Calculated properties

Crystal & Case & Theory & Remark & E_sol, Sm from bixbyite Sm₂O₃, monoclinic HfO₂ given off [eV per Sm] & Doping-induced shift in the vacuum-level offset (high-E_vac side minus low-E_vac side, as assigned before doping) [eV] \\
\hline
freestanding Hf₀.₅Zr₀.₅O₂ membrane with (100) faces and 6 cation layers, derived from the polar oIII polymorph (Pca2_1) & P ∥ c, alternating Hf/Zr planes, 1×2 supercell, unpassivated, 2 Sm_Hf + 1 V_O per 51 Å² cell, dopants in the subsurface cation layer of the face with the lower pre-doping vacuum level & PBEsol on r2SCAN+rVV10 geometries & not checked against measurements & 0.525 & 0.49 \\